Computed values

T′-Sm2CuO4 (I4/mmm) was studied in r²SCAN, where its density-of-states mass of conduction electrons equals 2.5 m0, its CB effective density of states at 300 K equals 9.7e+19 cm^-3, its energy of the next same-spin conduction band above the lowest conduction band equals 4.48 eV, its hole eff. mass equals 0.50 m0, its density-of-states mass m$_{d}$* for holes equals 2.7 m0 and its valence band effective density of states N$_{v}$ at 300 K equals 1.1e+20 cm^-3. Within r2SCAN+rVV10, C24H26Cl2N4O12 (P2/c) is found to have a density-of-states mass of conduction electrons of 7.7 m0, a CB effective density of states at 300 K of 5.3e+20 cm^-3, an energy separation between the two lowest conduction bands of 0.00 eV, a hole eff. mass of 39 m0, a density-of-states mass m$_{d}$* for holes of 15 m0 and a valence band effective density of states N$_{v}$ at 300 K of 1.5e+21 cm^-3.